DFT results

Calculations on platinum palladium nickel silicide (Pt<sub>4</sub>Pd<sub>3</sub>NiSi<sub>8</sub>) (space group Pm) ((001) biaxial strain, ε = +2%) with DFT (r2SCAN) yield an atomic volume of 14.9 Å³ per atom.